gold aluminum gallium oxide Au$_4$AlGa$_3$O$_8$ in P1
functional: evGW0@PBEsol
theoretical band gap: 1.13 eV

Ag$_3$Cd$_2$AsO$_6$ in C2/m, shear strain of +2.4% between the [010] and [100] directions
functional: PBEsol
theoretical band gap: 0.00 eV

In3Al2P4As in R3m
functional: HSE06
theoretical band gap: 1.63 eV

Ge$_2$SeTe, 2D form, uniaxial strain of -1.5% parallel to the shortest primitive vector
functional: evGW0@r2SCAN
theoretical band gap: 0.94 eV

Ti-Al compound TiAl$_2$ in I4$_1$/amd, -2.4% (100) biaxial strain
functional: PBEsol
theoretical band gap: 0.00 eV

In$_2$AlN$_2$As in P3m1, biaxially strained by +2% in the (0001) plane, cell otherwise fixed
functional: PBEsol
theoretical band gap: 0.00 eV

Co-Rh compound Co$_7$Rh in I4/mmm
functional: PBEsol+DMFT
theoretical band gap: 0.00 eV

Sm-Fe-Sn compound SmFeSn in P4/nmm
functional: PBEsol+U
theoretical band gap: 0.00 eV

Ag3Zn in Fm-3m, on the lattice of Li3Zn
functional: HSE06
theoretical band gap: 0.00 eV

In$_3$BN$_4$ in R$\bar{3}$m, P = 6 GPa
functional: PBEsol
theoretical band gap: 0.44 eV

magnesium iron oxide MgFe$_2$O$_3$ in Immm
functional: PBEsol
theoretical band gap: 0.00 eV

titanium tungsten palladium silicide TiWPd$_2$Si$_2$ in P2$_1$/m, lattice fixed to that of TiWNi$_2$Si$_2$
functional: LDA
theoretical band gap: 0.00 eV

cesium chromium oxide Cs$_3$CrO$_8$ in I$\bar{4}$2m
functional: PBEsol+DMFT
theoretical band gap: 1.81 eV

MgGa2GeN4 in Pmm2, on the lattice of MgGa2SnN4
functional: HSE12
theoretical band gap: 2.19 eV

C25H23NSe in C2
functional: r2SCAN+D3(BJ)
theoretical band gap: 2.00 eV

HfTiZr2O2 in Cm
functional: PBEsol+DMFT
theoretical band gap: 0.00 eV

MoCo4Al5 in P4/mmm
functional: HSE03
theoretical band gap: 0.00 eV

orthorhombic perovskite calcium zirconium trioxide, -0.8% uniaxial strain parallel to [010]
functional: HSE06
theoretical band gap: 5.57 eV

Bi$_8$O$_8$Te$_3$S in P4/mmm
functional: HSE06
theoretical band gap: 0.25 eV

HfTaSe4 in P-3m1
functional: HSE06
theoretical band gap: 0.00 eV

Nb2MoRu4Ag in P4/mmm, -2% biaxial strain in the (001) plane
functional: optB88-vdW
theoretical band gap: 0.00 eV

silver tantalate (AgTaO$_3$) in C2/m
functional: HSE06
theoretical band gap: 3.26 eV

NbSnS$_2$Se$_2$ in C2/m, shear strain of +3% between the [010] and [001] directions
functional: HSE06+D3(BJ)
theoretical band gap: 0.00 eV

LiC2N3 in Cmcm
functional: DD-r2SCANH
theoretical band gap: 7.09 eV